| compound | space group | system | functional | remark | result |
|---|---|---|---|---|---|
| quartz (SiO2) | #154 | Nb atom occupying a Si lattice site, total spin moment of 2 μB in the -1 charge state and 1 μB in the -2 charge state | HISS | this method missed its lab check | transition level above valence band (-1/-2) 8.33 eV; transition level below conduction band (-1/-2) 0.64 eV |
| AlHI(ads) → AlI(ads) + H(ads) on Al-terminated θ-phase CuAl2(001) | - | - | harmonic transition-state theory on r²SCAN+rVV10//rev-vdW-DF2 | the same calculation in rev-vdW-DF2 missed its lab check on barriers | log10 of the forward rate constant in s⁻¹ (200 °C) 6.5; log10 of the forward rate constant in s⁻¹ (300 °C) 7.7; log10 of the forward rate constant in s⁻¹ (400 °C) 8.5; log10 of the backward rate constant in s⁻¹ (300 °C, per site at unit coverages) 10.1 |
| [Cd(NO3)2(H2O)4] (solvent: water) | - | pentagonal bipyramidal, singlet, ligand bound by 3 O; ligand, in any protonation state: nitrate | ωB97M-V/SMD//B3LYP-D4 with no outer waters | - | HOMO energy -10.316 eV; LUMO energy (may be a diffuse state) 0.444 eV; continuum solvation energy -179.2 kJ/mol; dipole moment 5.69 D |
| a-Al2O3 (7.2 OH/nm²) | - | reaction OH* + HCOOH → O2CH* + H2O, 1.11 nm² of surface per supercell | HSE06-D3(BJ)//r²SCAN+rVV10 | r2SCAN+rVV10 missed its lab check on barriers; includes a surface proton's move; one patch of a glass that a learned potential made; the slab has a lower form | activation barrier (from the adsorbed state) 0.20 eV |